[HSE06-D3(BJ)//r2SCAN+rVV10] a-SiO2 slab with 4.1 surface OH per nm², reaction [C4H10O3P]* + Ru(PhEt)(Et-chd) → [C4H10O3P]Ru(PhEt)* + Et-chd (Ru(PhEt)(Et-chd) = (1-ethyl-1,4-cyclohexadiene)(ethylbenzene)ruthenium) at a full inhibitor layer of butylphosphonic acid (bound by BuPO3H2 + OH* → PC4H10O3* + H2O; 3.4 per nm²), surface cell area 1.45 nm² (remark: not checked against measurements; one patch of a glass that a learned potential made; the slab has a lower form): reaction energy (from the separated reactants to the separated products) = 2.65 eV
[optB88-vdW//r2SCAN+rVV10] clean Ru(0001) surface, RuO4 adsorbed, surface cell area 1.01 nm² (remark: not checked against measurements; a lower, reacted state exists): molecular adsorption energy (negative if bound) = -4.15 eV